Calculated properties

scalar-relativistic Hartree-Fock run on an isolated pair of neutral Zr and Mo atoms, lowest electronic state found, head-on collision, by centre-of-mass energy (remark: not checked against measurements) finished: distance of closest approach r0 at E = 3 eV = 1.966 Å, distance of closest approach r0 at E = 10 eV = 1.629 Å, distance of closest approach r0 at E = 30 eV = 1.389 Å, distance of closest approach r0 at E = 100 eV = 1.134 Å, distance of closest approach r0 at E = 300 eV = 0.909 Å, distance of closest approach r0 at E = 1000 eV = 0.663 Å
rev-vdW-DF2 on r2SCAN+rVV10 geometries run on single Ti atom on suspended pristine graphene, 2% biaxial tension applied (remark: the same calculation in r2SCAN+rVV10 missed its lab check) finished: binding energy at the global-minimum site with respect to the free atom, positive if bound = 1.98 eV, ΔETS for atom permeation, referenced to the gas-phase atom = 4.16 eV
PBEsol run on Σ79 (11 1 6)[11-2] symmetric tilt grain boundary in bcc Ta (remark: not checked against measurements) finished: interfacial work of separation = 4.08 J m⁻²
PBEsol ΔSCF on r2SCAN+rVV10 geometries run on clean monoclinic ZrO2(-111) slab, Cl atom (in Cl3Si; bonded to Si, and to Zr of the surface; one of 2 alike) of reacted SiCl4 (split into Cl3Si (on O and Zr) and Cl (on Zr)), coverage 0.75 per nm² (remark: not checked against measurements; other products may be lower) finished: Cl 2p3/2 binding energy shift relative to Cl bonded to Si in gas-phase SiCl4 = -1.15 eV
BEEF-vdW on rescaled rev-vdW-DF2 geometries run on outdiffusion of oxygen at the Al3Ti(110) surface with Al termination, the most weakly bound atom of an adsorbed layer of 10.0 O atoms/nm² (7 per cell), with the others left on the surface, from its most stable site up to 2.15 Å deep to that on the surface (remark: not checked against measurements; the layer reconstructs the surface, and other reconstructions may be lower; metastable, as a structure with another adatom moved lies lower) finished: overall barrier height excluding zero-point energy = 0.64 eV
RPBE-D3//r2SCAN+rVV10 run on HBr(ads) on bare β-phase Si3N4(0001), coverage 0.67 per nm², reacted: split into Br (on Si) and H (on N), 1 Br-H bond opened (remark: not checked against measurements; the surface is metastable, as it has a lower form; other products may be lower) finished: reactive chemisorption energy, gas-phase reference (negative = exothermic) = -3.22 eV
ωB97M-V//ωB97X-D3(BJ) run on gas-phase ion-pair formation e⁻ + BCl(OtBu) → B(OtBu)⁺ (as loosely held pieces) + Cl⁻ + e⁻ (remark: not checked against measurements) finished: thermodynamic threshold (T = 0 K) = 7.67 eV
r2SCAN+SOC run on PdBi (P21/c), r2SCAN structure, axes a < c < b finished: Fermi velocity averaged over the Fermi surface = 5.61 ×10⁵ m/s
rev-vdW-DF2 run on *CH2N → *HCN + *H on the Al/Rh-terminated RhAl(110) facet (remark: not checked against measurements) finished: ΔEr (each adsorbed species calculated separately) = 0.23 eV
r2SCAN run on α-Al2O3, complex formed by Hf at the Al position and H in an interstitial position (Hf_Al–H_i), charge 0, atom: O with 3 Al at 1.85 to 1.94 Å and 1 Hf at 2.01 Å, 2.0 Å from the defect finished: ground-state partial charge on oxygen from Bader analysis = -1.55 e, change in O Bader charge relative to the perfect crystal = 0.12 e
r2SCAN + a Boltzmann size-effect model run on D022 Al3V, (100) top surface, current along [010], single crystal with fully diffuse surfaces, D022 structure (remark: not checked against measurements; its bulk resistivity comes from a calculation that missed its lab check) finished: 295 K resistivity of a square nanowire, 5 nm × 5 nm cross-section = 293 μΩ·cm, 295 K resistivity of a square nanowire, 10 nm × 10 nm cross-section = 173 μΩ·cm, 295 K resistivity of a square nanowire, 20 nm × 20 nm cross-section = 109 μΩ·cm
scalar-relativistic CCSD(T) run on isolated neutral As–W diatomic system, lowest electronic state found, relative to the separate atoms (remark: not checked against measurements; lacks spin-orbit coupling, which matters here) finished: potential energy of interaction with the atoms 1.8 Å apart = 0.776 eV, potential energy of interaction with the atoms 2 Å apart = -2.577 eV, potential energy of interaction with the atoms 2.2 Å apart = -3.370 eV
r2SCAN molecular dynamics run on H-terminated Si0.5Ge0.5(100)-(2×1) (one H per dimer atom) after addition of 4.9 HCl per nm², recoil ejection of GeH2 from the surface, kick along the outward normal to the group GeH2 as a whole, which has 1 Ge-Si and 1 Ge-Ge bonds to the surface and whose Ge lies 3.36 Å below the highest atom, 1.22 nm² cell at 0 K, one trajectory after a recoil of 5.831 eV finished: maximum displacement magnitude among slab atoms when the GeH2 has just cleared the surface = 1.99 Å
transition-state theory on r2SCAN+rVV10 run on bare Ru(0001), tricarbonyl(1,3-cyclohexadiene)ruthenium adsorbed on a full inhibitor layer of acetylacetone (enol) (bound by Hacac → C5H7O2* + ½ H2; 2.5 per nm²), less one molecule per cell,, 1.57 nm² cell (remark: not checked against measurements; with estimated vibrations) finished: Ea(molecular desorption, 250 °C) in the Arrhenius rate law = 3.23 eV, log10 of the pre-exponential for desorption of the adsorbed molecule without reaction, in s⁻¹, at 250 °C = 20.9, log10 of the molecular desorption rate constant in s⁻¹ at 150 °C = -17.6, log10 of the molecular desorption rate constant in s⁻¹ at 250 °C = -10.2, log10 of the molecular desorption rate constant in s⁻¹ at 350 °C = -5.2
transition-state theory on r2SCAN+rVV10 run on α-cristobalite SiO2(101) with single silanols (one OH per surface Si) at 4.9 per nm², reaction O-SiH3* + N2H4 → O-SiH2(NHNH2)* + H2 (co-reactant's ligand exchange; following O-H* + SiH3(NiPr2) → O-SiH3* + HNiPr2; the grafted Si is bonded to one O of the surface), 1.63 nm² cell (remark: this method missed its lab check on barriers; a higher saddle may lie on the way) finished: log10(k/s⁻¹) from the adsorbed state at 400 °C = 2.4
HSE06 (relaxed in HSE06) run on interstitial chlorine in amorphous indium gallium zinc oxide (In:Ga:Zn = 2:2:1), at a site where it rests at charge -1 as a chloride ion, with Cl bonded to In at 2.61 Å, In at 2.62 Å, In at 2.90 Å, Fermi level at the conduction band minimum, against ½Cl2 (remark: a learned potential made the glass; not checked against measurements; one site in one model) finished: formation energy in charge state -1 = -0.52 eV
one-shot HSE06 on r2SCAN+rVV10 orbitals and geometries run on a free-standing (111) film of 5 cation layers cut from monoclinic (P21/c) Hf0.5Zr0.5O2, Hf and Zr in alternate planes, with 1 HCl taken up on each face per 49 Å² cell (remark: not checked against measurements; sensitive to the arrangement of H; the k-mesh can miss a band edge) finished: electron affinity χ referenced to the bulk CBM on the side with the higher vacuum level = 3.40 eV, χ (bulk CBM, lower-E_vac side) = 3.37 eV
RPBE on rescaled r2SCAN geometries run on Rh (Fm-3m), freestanding (111) thin film (t = 2.2 nm), 10 atomic layers, 300 K, current along [10-1] (remark: not checked against measurements; functionals differ widely on its moments) finished: ballistic conductance per unit width for a Fermi level shift of -0.2 eV = 54.1 G₀/nm, ballistic conductance per unit width for a Fermi level shift of -0.1 eV = 53.8 G₀/nm, ballistic conductance per unit width for a Fermi level shift of +0.1 eV = 50.1 G₀/nm, ballistic conductance per unit width for a Fermi level shift of +0.2 eV = 51.6 G₀/nm
r2SCAN run on a-InGaZnO (In:Ga:Zn = 1:3:2), H atom (neighbours Zn at 1.60 Å (which has 4 O); nearest O at 2.52 and 2.56 Å) with the most spin in its sphere at interstitial H (charge 0; as H on metal; nearest metals Zn at 1.6 Å, Ga at 2.5 Å, Zn at 2.8 Å, Ga at 3.0 Å and In at 3.2 Å) (remark: a learned potential made the glass; the structure isn't a minimum in HSE06; this form is never the stable one in HSE06) finished: integrated s spin density within the atom's PAW sphere = 0.208 electrons
ωB97M-V//r2SCAN+rVV10 with a CCSD(T) cluster correction run on Si(111) whose top-layer Si atoms each carry one H, etch step (*Si)SiBr3 + HF(g) + H2O(g) → *SiH + H2O(g) + SiBr3F(g) (HF breaking the last Si-Si back bond, with H2O as the proton's relay), 1.15 nm² cell (remark: r2SCAN+rVV10 missed its lab check on barriers; a higher saddle may lie on the way; the saddle covers only a later part of the step; the saddle covers only part of the step) finished: reverse barrier from the adsorbed products = 2.94 eV
ωB97M-V//ωB97X-D3(BJ) run on gaseous SO2H2, name: dihydridodioxosulfur (remark: the ion is at best metastable) finished: cation energy change on optimisation from the neutral molecule's geometry = -0.37 eV
PBEsol run on Li2MgIn (Fm-3m) finished: lattice parameter a = 6.6353 Å
HSE06 on r2SCAN geometries run on indium zinc oxide (amorphous, 1 In per 5 Zn), O atom (neighbours Zn at 1.93 Å (which has 4 O), Zn at 1.96 Å (4 O), Zn at 1.98 Å (4 O), Zn at 2.07 Å (4 O); 2.62 Å from the defect) at interstitial H (charge 0; as H on metal; nearest metals Zn at 1.7 Å, Zn at 1.8 Å, Zn at 2.1 Å, Zn at 3.0 Å and Zn at 3.1 Å) (remark: a learned potential made the glass; the structure isn't a minimum in HSE06; this form is never the stable one in HSE06) finished: integrated s spin density within the atom's PAW sphere = 0.003 electrons, p spin population ρp inside the atom's PAW sphere = 0.090 electrons
r2SCAN on HSE06 geometries run on 4H-SiC, complex formed by As at the Si position and the C self-interstitial (As_Si–C_i), 4H polytype, charge 0, spin 1/2, on the hexagonal site of Si, about Cs symmetry, nucleus: Si with 5 C at 1.85 to 2.16 Å, 2.16 Å from the atom with the most spin, mean of 2 alike (remark: the isotropic part lacks core polarization) finished: isotropic hyperfine constant a(²⁹Si) = -37.4 MHz, axial spin-dipolar term b of the ²⁹Si A-tensor (A∥ = a_iso + 2b) = -3.01 MHz
transition-state theory on PBE0-D3(BJ) run on the gas-phase reaction Ga(NiPr2)3 → Ga(NHiPr)(NiPr2)2 + propene (remark: not checked against measurements) finished: lg(k∞/s⁻¹) at T = 200 °C = -15.8, lg(k∞/s⁻¹) at T = 300 °C = -10.7, lg(k∞/s⁻¹) at T = 400 °C = -7.1
harmonic transition-state theory on rev-vdW-DF2 run on the reaction MoO2I2* → MoO2I* + I* on Mo(110) precovered with 10.7 O per nm², 1.12 nm² cell (remark: this method missed its lab check on clean surfaces' barriers; the layer rearranges into a higher form than its reference, and a lower one may exist; the layer has a lower arrangement that the search missed; the barrier may be far too high, as the path may not begin at the reactant's lowest pose; no saddle was found on the path) finished: log10 of the reverse reaction rate per site in s⁻¹ at unit coverages and 300 °C = 3.8
RPBE on r2SCAN geometries run on Cu (Fm-3m), Ir diffusing by the vacancy mechanism, on Cu's site, paired with a vacancy of Cu (remark: not checked against measurements) finished: Em (3D) = 1.40 eV, maximum saddle-point energy of the dopant-moving jumps, with the lowest dopant–vacancy pair as zero = 1.40 eV, impurity–vacancy binding energy (positive if attractive) = 0.04 eV
LAK with a full core hole on r2SCAN geometries run on a-InGaZnO (In:Ga:Zn = 10:1:1), O atom (neighbours In at 2.08 Å (which has 4 O), Zn at 2.09 Å (5 O), In at 2.11 Å (5 O), In at 2.52 Å (6 O)), defect-free, quenched sample 3, 1 eV broadening, energy scale calibrated to ZnO's measured peak (remark: not checked against measurements; a learned potential made the glass) finished: O K-edge XAS peak cross-section (1st of 4 peaks) = 0.95 Mb, absolute height of the 2nd of 4 peaks in the oxygen K-edge absorption spectrum = 0.87 Mb, O K-edge XAS peak height (absolute cross section, 3rd of 4 peaks) = 0.80 Mb, oxygen K-edge X-ray absorption cross section at peak 4 of 4 = 0.45 Mb
rev-vdW-DF2 run on H2* + F* → HF* + H* step on the Si-terminated (112) facet of tetragonal MoSi2 (remark: this method missed its lab check) finished: activation energy Ea (reference: reactants adsorbed separately) = 1.67 eV
ωB97M-V without VV10//ωB97X-D3(BJ) run on gaseous MoCl4(OiPr), name: tetrachloro(isopropoxo)molybdenum finished: dipole moment = 5.40 D
r2SCAN run on amorphous InGaZnO4 (cooled at 270 K/ps), Ga atom (bonded to 4 O; 3.45 Å from the defect) at interstitial H (charge +1; as a hydroxyl; nearest metals Ga at 2.4 Å, Zn at 2.4 Å, Zn at 2.6 Å, Zn at 2.9 Å and Zn at 3.2 Å) (remark: not checked against measurements; a learned potential made the glass; without the cell's charged background, about 0.2 eV higher per unit of positive charge; with the core hole its sign may differ) finished: initial-state Ga 1s core-level binding energy shift relative to the Ga average in the defect-free film = -0.12 eV, initial-state ΔBE(Ga 1s) vs. the same atom without the defect = 0.08 eV
HSE06 on r2SCAN+rVV10 geometries run on P21/c ZrO2 co-doped with 6.25% Gd on the cation sublattice and 3.12% F on the anion sublattice, stress-free, one quasi-random Zr30Gd2O62F2 cell (remark: not checked against measurements; 4f levels left out) finished: highest occupied electronic level measured from that of the polar Pca2_1 structure, with energies lined up at the anions = -0.02 eV, E_CBM − E_CBM(polar Pca21 phase), aligned at the anions = -0.25 eV